Simulation summary

With r²SCAN, we obtain for Ba2NiPdH6 in Fm-3m a density of 6.14 g/cm3, an energy above the convex hull of competing phases of 37 meV atom⁻¹, a cohesion energy of 3.16 eV/atom and a DOS at the Fermi level of 0.20 per eV per atom.